At the rVV10 level, neutral O at an interstitial site in ZrHf4Se6Te4 (space group P3m1) (45-atom cell) shows a DOS within ~0.4 eV of E_F of 0.251 states/eV per atom. According to LDA, ReSrF6 (space group Fm-3m) has a total magnetic moment per atom of 0.38 μB per atom. According to r²SCAN, Au3Pd7 (100) (space group C2/m) (14.0 Å film) has a vacuum work function of 5.04 eV. According to r²SCAN, MnFe2Rh9 (space group P4/mmm) (remark: not the ground state) has a lattice parameter a of 3.784 Å and a c of 11.38 Å. According to HSE06, Au2TaZr7C4As2 (space group P3m1) (middle pair) has a DOS within ~0.4 eV of E_F of 0.402 states/eV per atom. According to r²SCAN, NiLa2S (001) (space group Cmcm) (8.2 Å film) has a vacuum work function of 2.63 eV. At the r2SCAN+D3(BJ)-ATM level, a 2D sheet of NaH3O2 (space group Pbca) (1 layer) shows an electron band mass of 0.69 m_e. According to HSE06, Ca2RaSb2 (space group P-3m1) has an electron band mass of 0.49 m_e.